Computed values

Task: estimate the DFT-r2SCAN result for the (100) surface of La3Ru2Sn3 in C2/m (remark: on the LaSn side of (100), next to La and Sn, at a higher saddle than the lowest, with the bond at 1.28 Å).
Answer: transition-state energy E_TS for dissociative adsorption of N2 (r²SCAN) 0.901 eV

Q: What does DFT-r2SCAN give for the (010) surface of Th2CoC in Cmcm (remark: on the Th side of (010), nearest to Co and Th, at a higher saddle than the lowest, with the bond at 1.17 Å)?
A: The transition-state energy E_TS for dissociative adsorption of N2 (r²SCAN) is -0.02 eV.